Calculations on In1 O2 Rb1 (R$\bar{3}$m, no. 166) with DFT-r2SCAN yield a shear modulus μ of 51 GPa and a modulus of elasticity of 131 GPa.